When one triplet O2 molecule in normal-density amorphous SiO2 generated by bond switching is calculated with transition-state theory on PBE0-D3(BJ) on r2SCAN+rVV10 geometries (remark: the same calculation in r2SCAN+rVV10 missed its lab check on average over such films; the glass is a bond-switching model; the search can miss sites where the gas takes an electron or reacts; uncertain by an order of magnitude or more; this model of silica is too open, and so too permeable), the log10 of the permeability in mol/(m s Pa) (dilute gas, 25 °C, median over 5 cells) is -27.0, the log10 of the permeability in mol/(m s Pa) (dilute gas, 200 °C, median over 5 cells) is -22.7, the log10 of the permeability in mol/(m s Pa) (dilute gas, 400 °C, median over 5 cells) is -20.5 and the log10 of the permeability in mol/(m s Pa) (dilute gas, 900 °C, median over 5 cells) is -18.1.